First-principles data

B on Al's site next to C on N's site in wurtzite AlN (space group P63mc) (in its lowest form at each charge) was studied in DFT-r2SCAN (remark: not checked against measurements), where its lowest principal value of the elastic dipole (positive if it expands the crystal) (charge +2, Fermi level at the valence band top) equals -14.4 eV, its middle principal value of the elastic dipole (positive if it expands the crystal) (charge +2, Fermi level at the valence band top) equals -9.7 eV and its highest principal value of the elastic dipole (positive if it expands the crystal) (charge +2, Fermi level at the valence band top) equals 20.0 eV. Within DD-r2SCAN, a Re dopant on a Ga site in InGaZnO$_{4}$ (space group P2/m, no. 10) (with its cations ordered, in its lowest form at each charge) (remark: the supercell may bias an open shell's anisotropy; not checked against measurements) is found to have a lowest principal value of the elastic dipole (positive if it expands the crystal) (charge +3, Fermi level at the valence band top) of 9.6 eV, a middle principal value of the elastic dipole (positive if it expands the crystal) (charge +3, Fermi level at the valence band top) of 13.7 eV and a highest principal value of the elastic dipole (positive if it expands the crystal) (charge +3, Fermi level at the valence band top) of 24.7 eV. Within DFT-HSE06, a Sn dopant on a Si site in sinoite (Si$_{2}$N$_{2}$O) (in its lowest form at each charge) (remark: a doubtful state; not checked against measurements) is found to have a lowest principal value of the elastic dipole (positive if it expands the crystal) (charge -2, Fermi level at the valence band top) of 8.8 eV, a middle principal value of the elastic dipole (positive if it expands the crystal) (charge -2, Fermi level at the valence band top) of 16.5 eV and a highest principal value of the elastic dipole (positive if it expands the crystal) (charge -2, Fermi level at the valence band top) of 21.9 eV. Within DFT-HSE06, Ta in an interstitial position in hexagonal GaN (in the lowest form on its migration path) (remark: a rival form or path lies close; the supercell may bias an open shell's anisotropy; not checked against measurements) is found to have a lowest principal value of the elastic dipole (positive if it expands the crystal) (charge +2, Fermi level at the valence band top) of 23.0 eV, a middle principal value of the elastic dipole (positive if it expands the crystal) (charge +2, Fermi level at the valence band top) of 29.2 eV and a highest principal value of the elastic dipole (positive if it expands the crystal) (charge +2, Fermi level at the valence band top) of 31.8 eV.